DFT results

| Crystal | Symmetry | Theory | Remark | Highest zone-center phonon [cm-1] |
|---|---|---|---|---|
| lanthanum bismuth aluminum oxide LaBiAl2O6 | R3 | r2SCAN+D4 | without LO-TO splitting | 760 |